Simulation summary

crystal, symmetry, system, method, result
MgNiSi (010) surface, "Pnma, orthorhombic", 5.9 Å thick, TM, work function Φ 4.27 eV
ScTaRuIr, "F-43m, cubic", "point defect Mo_Ta, 1 in every 8 substituted", PBEsol, DOS within ~0.4 eV of EF 0.838 states/eV per atom
RbLi2YCl6, R-3, "neutral Cl interstitial, 40-atom cell", r2SCAN, total spin moment per cell 1 μB; maximum spin magnetic moment on a single atom 0.415 μB
NbVO5, "Pnma, orthorhombic", -, r2SCAN+D3(BJ)-ATM, enthalpy of formation -2.70 eV atom⁻¹
β1-trinickel silicide, -, "point defect Re_Si, 1 in every 8 substituted", HSE06, DOS within ~0.4 eV of EF 0.334 states/eV per atom
WCo4Al (10-10) surface, "P-3m1, trigonal", 12.0 Å thick, HISS, net spin moment 1.29 μB per atom
Zr2Ta3Si4, P21/c, "(010) surface, 6.8 Å film", r2SCAN+SOC, work function Φ 3.62 eV
PtPd3Se8, "C2/m, monoclinic", "two-dimensional (2D) nanosheet, 2-layer slab", r2SCAN+D3(BJ), ⟨dNN⟩ 2.502 Å; vertical distance between the top and bottom atoms 7.729 Å; mean interlayer spacing ⟨d⟩ 5.084 Å
SnSi7Ge8, Pmm2, -, r2SCAN, cell length a 3.970 Å; unit-cell parameter b 7.947 Å; lattice constant c 11.22 Å
Ca3Cu2Ni2As4, "P-3m1, trigonal", "point defect v_Ni^{0}, 33-atom supercell", LDA, DOS within ~0.4 eV of EF 0.409 states/eV per atom
Ta2Fe3Sn, "P63/mmc, hexagonal", "point defect Ta_Sn^{0}, 36-atom supercell", r2SCAN, average outward breathing displacement of the defect's nearest neighbours -0.030 Å; largest displacement of a host atom 0.043 Å
HfZr2TiS8, -, "point defect v_S^{0} (site 1 of 8) in a sheet, 36-atom supercell", HSE06, computed maximum gap around the Fermi energy 1.870 eV; computed ε(lowest unoccupied) − ε(highest occupied) 0.000 eV